Calculated properties

Within DFT-HSE06, F on O's site next to Zn on In's site in bixbyite In2O3 in Ia-3 (charge +1, spin 1/2, on the In site with 6 O at a mean 2.19 Å, about C1 symmetry, nucleus: In with 6 O at 2.12 to 2.38 Å, 2.38 Å from the atom with the most spin) is found to have an e²Qq/h of ¹¹⁵In of -118 MHz, an EFG asymmetry (V$_{xx}$ − V$_{yy}$)/V$_{zz}$ of 0.17, a site spin magnetisation (Voronoi-cell integration) of -0.003 electrons, a site-projected net spin of s character (PAW sphere) of -0.006 electrons, a spin-up minus spin-down p occupation in the atom's PAW sphere of -0.004 electrons and a d contribution to the site's PAW-sphere spin magnetisation of 0.005 electrons.